Compound  Case  Theory  Remark  ¹⁸⁹Os isotropic hyperfine coupling constant [MHz]
periclase (magnesia)  osmium-on-magnesium substitution (OsMg), charge -1, spin 1/2, about D4h symmetry, nucleus: Os with 6 O at 2.19 to 2.43 Å, part of the defect and with the most spin  DD-PBE0 on HSE06 geometries  transition-metal guests' couplings missed their lab check; much of the isotropic part may be the PAW potential's error; the PAW potential made test molecules' isotropic parts too large; the orbital term is left out, and may be large; the isotropic part lacks core polarization  749
sapphire (aluminum oxide)  osmium-on-aluminum substitution (OsAl), charge 0, spin 1/2, about C3 symmetry, nucleus: Os with 6 O at 2.02 to 2.04 Å, part of the defect and with the most spin  PBEsol on HSE06 geometries  transition-metal guests' couplings missed their lab check; much of the isotropic part may be the PAW potential's error; the PAW potential made test molecules' isotropic parts too large; the orbital term is left out, and may be large; the isotropic part lacks core polarization  -182